Simulation summary

Formula & Space group & Functional & Result \\
\hline
LuCuO3 & Pnma & r2SCAN+U & computed band gap E_g 0.55 eV \\
magnesium beryllium selenide (MgBeSe2) & R3m, no. 160 & r2SCAN+rVV10 & V/N 21.4 Å³ per atom \\